{"formula": "Zn2SiGeSe6", "sg": "R3", "case": "uniaxial [0001] strain of +1.5%, laterally clamped", "xc": "r2SCAN+D3(BJ)", "computed E_g [eV]": 0.58}
{"formula": "BaY2S2Se2", "sg": "Cccm", "xc": "AM05", "effective mass of electrons [m_0]": 0.67}